According to r²SCAN, an In atom (bonded to 6 O; 3.61 Å from the defect) at interstitial H (charge -1; as H on metal; nearest metals Ga at 1.6 Å, Zn at 2.5 Å, Zn at 2.8 Å, Ga at 3.1 Å and Ga at 3.2 Å) in a-InGaZnO4 (cooling rate 270 K/ps) (remark: such values missed their lab check, which had only other elements; a learned potential made the glass; usually not the lowest form at this charge) has a quadrupole coupling C_Q of ¹¹⁵In of -133 MHz and a field-gradient asymmetry η of 0.52.